Computed values

Within r2SCAN+D3(BJ), ZnCdGaSc3O8 in R3m, rhombohedral (remark: without LO-TO splitting) is found to have a maximum zone-center phonon frequency (no LO-TO splitting) of 685 cm⁻¹.

Within PBEsol, MnFe2Ni9 in P4/mmm, tetragonal is found to have a net magnetization of 1.2 μ_B/atom.

In2Ga3As3Bi2 in R3m, rhombohedral was studied in PET-OMat-S (machine-learned potential), where its ΔH_f equals -0.1 eV per atom.

Within PBEsol, Ba2Mn2Bi2O in P63/mmc (remark: not the ground state) is found to have a lattice parameter a of 4.734 Å, a lattice constant c of 19.86 Å, a density of 7.051 g/cc and a ⟨d_NN⟩ of 2.546 Å. As measured, Ba2Mn2Bi2O (P63/mmc) has a = 4.803, c = 20.097 Å.

SnSiO4 in Pc, monoclinic (-1% biaxial strain in the (001) plane) was studied in rigid-ion Morse (force field) (remark: doubtful: it relaxed to a cell whose proportions differ from the given one's by over 8%), where its ΔE vs. the undeformed cell equals 2.406 meV atom⁻¹ and its mean in-plane normal stress in the tension-positive convention equals -2.318 GPa.

Janus SnSSe in P3m1 was studied in PBE+D3(BJ), where its Hill-averaged shear modulus G_H equals 21.34 GPa, its polycrystalline Young's modulus (Hill) equals 53.24 GPa, its c11 equals 113.5 GPa, its c12 equals 30.86 GPa and its c13 equals 15.50 GPa.

Within GFN1-xTB (tight binding), TaSi3C4 in P3m1, trigonal is found to have a N(E) within ~0.4 eV of E_F of 0.263 states/eV per atom.

Within PBEsol, Ti2TaCo6Al3 in Pmm2, orthorhombic (+0.5% biaxial strain in the (001) plane) is found to have a net magnetization of 0.0 μ_B/atom.

Within PBE+U, FeVOF5 in P31, trigonal is found to have a volume per atom of 14 A^3/atom.

Within optB88-vdW, antifluorite Mg2Sn in Fm-3m (+1.5% shear strain between [001] and [110]) is found to have a N(E) within ~0.2 eV of E_F of 0.078 states/eV per atom, a ΔE vs. the undeformed cell of 0.604 meV atom⁻¹ and a shearing stress (τ) of 0.480 GPa.

Within GFN1-xTB (tight binding), PdNi7Si4 in P-3m1, trigonal (at 5 GPa) is found to have a volume per atom of 12 A^3/atom.

tetragonal CuI was studied in PBE+D3(BJ), where its wavenumber of the lowest-lying optical phonon at the Brillouin zone centre (negative if imaginary) equals 26.77 cm⁻¹.

Within SevenNet-l3i5 (machine-learned potential), Al3PAsSb in Cm, monoclinic is found to have a ΔH_f of -0.4 eV per atom.

Within MACE-MPA-0 (machine-learned potential), CdHgZn2S4 in P3m1 (remark: without LO-TO splitting) is found to have a maximum zone-center phonon frequency (no LO-TO splitting) of 308 cm⁻¹.

Within SevenNet-0 (machine-learned potential), Sc2Ga2AlN5 in R3m, rhombohedral is found to have a c44 of 93.74 GPa, a VRH Poisson's ratio of 0.309, an isotropic aggregate V_P of 7.960 km/s, a polycrystalline shear wave velocity of 4.181 km/s and an elastic Debye temperature θ_D of 644.2 K.

Pb2CdSeTe2 in P3m1, trigonal (at 3 GPa) was studied in PBE, where its compression modulus equals 57 GPa.

HfSTe in R3m, rhombohedral was studied in PBEsol, where its ΔH_f equals -1.1 eV per atom.

AuAgGa2 in Fm-3m, cubic (at 3 GPa) was studied in PBE, where its N(E) within ~0.2 eV of E_F equals 0.365 states/eV per atom and its average electron speed at the Fermi level equals 11.46 10⁵ m/s.

cubic TiC was studied in PBE, where its lattice parameter a equals 4.334 Å, its density equals 4.885 g/cc and its ⟨d_NN⟩ equals 2.167 Å. Measurements on it find a = 4.328 Å (B1 (NaCl), MC_x) and a density of 4.9 g/cm³ (cubic).

Within PBEsol, Cu3Sn in P63/mmc, hexagonal (-3% biaxial strain in the (0001) plane, other dimensions held) is found to have a N(E) within ~0.2 eV of E_F of 0.238 states/eV per atom.

TaMoSSe3 in P3m1, trigonal was studied in LDA, where its N(E) within ~0.2 eV of E_F equals 0.451 states/eV per atom.

Within LDA, TiWO5 in I4mm (at 16 GPa) is found to have a volume per atom of 15 A^3/atom.

Within HSE06@PBE, GeSiN2O in Cm, monoclinic (+1.2% uniaxial strain along [001]) is found to have a computed minimum direct band gap of 5.074 eV.

Within PET-OMAD-S (machine-learned potential), Cd2Zn in I4/mmm is found to have a ΔH_f of 0.1 eV per atom.